ordered K₀.₅Na₀.₅SbO₃ [R3̄, No. 148], wavelength: 248, thickness: 2000, diameter: 50, bias: 3, gap: HSE06, bands: semilocal by AMSET (on r2SCAN's bands) => photodiode electron mobility μn 44.6 cm²/(V s), hole mobility in the photodiode 1.7 cm²/(V s)
beta-potassium bismuth disulfide by r2SCAN+rVV10 => bulk modulus B 45 GPa
phosphorus(III) oxide [P2₁/c, No. 14] by r2SCAN+rVV10 => G 19 GPa, E-modulus 43 GPa
Al₆As₄Ga₃Sb₅ [C2, No. 5] by r2SCAN+rVV10 => volume per atom 26 Å3/atom